DFT results

H2O* → OH* + H* on Rh(211) precovered with 1.7 hfac nm⁻², 1.78 nm² cell, hfac: hexafluoroacetylacetonate | rev-vdW-DF2 (remark: not checked against measurements; the layer rearranges into a lower form than its reference; the layer has a lower arrangement that the search missed; the search may have missed a lower arrangement of the layer) | ΔEr (each adsorbed species calculated separately) -0.08 eV
reaction HfCp2* → Hf(Cp)* + (Cp)* on Hf/N-terminated HfN(100) | RPBE//rev-vdW-DF2 (remark: this method puts whole depositions too far uphill) | ΔEr (each adsorbed species calculated separately) -0.15 eV
conversion of the ring substituent CH(CH2)(CH3) to C(CH2)(CH3) in adsorbed cyclo[C(CH(CH2)(CH3))CHCHC(CH3)CHCH] by O*, with formation of OH*, on Ru(10-15) | optB88-vdW//rev-vdW-DF2 (remark: not checked against measurements) | ΔEr (each adsorbed species calculated separately) -0.24 eV
the reaction cyclo[C(CHC)CHCHCHCH]* → cyclo[C(CHC)CCHCHCH]* + H* on Al-terminated Ni2Al3(10-11) | RPBE//rev-vdW-DF2 (remark: not checked against measurements) | ΔEr (each adsorbed species calculated separately) 0.20 eV
CH3CH2CH2CH* → CH3CH2CH2C* + H* step on the (001) face of Al/Cu-terminated η2-CuAl, indexed with b < c < a | rev-vdW-DF2 (remark: not checked against measurements) | ΔEr (each adsorbed species calculated separately) 0.54 eV
C2H5(a) → CH3CH(a) + H(a) on the Ir(100) facet | r2SCAN+rVV10//rev-vdW-DF2 (remark: not checked against measurements) | ΔEr (each adsorbed species calculated separately) -0.60 eV
HCOOH* → HCOO* + H* on Mo(110) precovered with 2.9 (CH3)3CN/nm², A = 1.75 nm² | rev-vdW-DF2 (remark: not checked against measurements) | ΔEr (each adsorbed species calculated separately) -1.45 eV
the reaction SiClF2* → SiClF* + F* on Si/Ti-terminated Ti5Si3(0001) | r2SCAN+rVV10//rev-vdW-DF2 (remark: not checked against measurements; run without spin, with rev-vdW-DF2's change with spin added; the program warned about an electronic state) | ΔEr (each adsorbed species calculated separately) -1.02 eV
surface step SiH4* + I* → SiH3* + HI* on the Mo/Si-terminated (110) surface of tetragonal MoSi2 | RPBE//rev-vdW-DF2 (remark: not checked against measurements) | ΔEr (each adsorbed species calculated separately) 1.16 eV
the reaction Al(N(CH3)2)2(dmap)* → Al(N(CH3)2)(dmap)* + N(CH3)2* on Al-terminated NiAl(100), dmap: 1-dimethylamino-2-propoxide | r2SCAN+rVV10//rev-vdW-DF2 (remark: this method puts whole depositions too far uphill) | ΔEr (each adsorbed species calculated separately) -0.54 eV
AlH3Cl* → AlH2Cl* + H* on θ-CuAl2(101) (Al/Cu-terminated) | r2SCAN+rVV10//rev-vdW-DF2 (remark: this method puts whole depositions too far uphill) | ΔEr (each adsorbed species calculated separately) -0.46 eV
otherwise H-covered Ge(001)-2×1, reaction CH2CH(CH3)2* → H* + CH2C(CH3)2(g) (β-hydride elimination; the group's β H atom goes to the Ge atom that bore the alkyl) at the two atoms of one dimer (Ge-CH2CH(CH3)2 and Ge-H), 2.56 nm² cell | HSE06-D3(BJ)//r2SCAN+rVV10 (remark: not checked against measurements) | energy of reaction to the separated products 1.53 eV | reaction energy to the adsorbed products, before desorption 1.19 eV | desorption energy of the volatile product 0.34 eV